DFT results

HSE06 run on Ge7Si7C2 (P1), B substituting for C (next to 4 Si), 1 in 4 finished: substitutional energy = -1.26 eV
optB88-vdW run on scheelite-type barium molybdate (I41/a), Ru replacing Mo, 1 out of 8 finished: net spin magnetization integrated over the cell = 2.003 Bohr magnetons, highest spin magnetic moment among all atomic sites = 1.034 Bohr magnetons